DFT results

Ca3As2 (calcium arsenide) [P63/mmc, #194] by r²SCAN -> formation energy per atom -1.26 eV per atom
C3H7NO2Se [P212121] by HSE06+D3(BJ) (remark: doubtful) -> hole effective mass mh* harmonically averaged over directions 6.789 m_0
SrRu2Ga5 [Immm], +4.5% shear strain between [010] and [100] by HISS -> average DOS within approximately ±0.2 eV of the Fermi level 0.396 states/eV per atom, strain-induced change in total energy 5.711 meV per atom, shear stress 2.169 GPa
Sc3FeN [Pm-3m] by GGA-PBEsol -> K0 111 GPa
VGe [P213, #198] by DFT-LDA -> average DOS within approximately ±0.2 eV of the Fermi level 0.528 states/eV per atom
HfPt8 [I4/mmm] by BEEF-vdW -> average DOS within approximately ±0.2 eV of the Fermi level 0.982 states/eV per atom
Ti2AlC MAX phase [P63/mmc], +3% biaxial strain in the (10-10) plane by SevenNet-l3i5 (machine-learned potential) -> cell volume per atom 14.5 Å3/atom
CaCr2S4 [P2/m, #10], parallel spin configuration by GGA-PBEsol -> cell volume per atom 19.1 Å3/atom
HfNi4S4 [I-42m, #121] by r2SCAN+rVV10 -> average DOS within approximately ±0.2 eV of the Fermi level 0.815 states/eV per atom
FePd2Ni5 [I4/mmm], at 6 GPa by GGA-PBEsol -> cell volume per atom 11.3 Å3/atom
C10H12N2O4 [P-1, #2] by DSH -> calculated energy gap 7.15 eV
MgCdHg2Se4 [P-1, #2], -1.2% equibiaxial strain in (010) by GGA-PBEsol -> hole effective mass mh* harmonically averaged over directions 0.536 m_0, strain-induced change in total energy 1.201 meV per atom, mean biaxial stress (tension positive) -0.583 GPa